DFT results

## V_O–2H complex near the interface of a-SiO2 on a-InGaZnO4, depth in a-SiO2 = 5.6 Å, relative to interface 1
HISS results
remark: one site in one model; includes a wider rearrangement of the stack; an unsure charge correction; the passivant doesn't stay bonded at the defect; not checked against measurements
reaction energy of passivation with H2 as the atomic reservoir, E_F at midgap of amorphous InGaZnO4 (negative if exothermic): -2.39 eV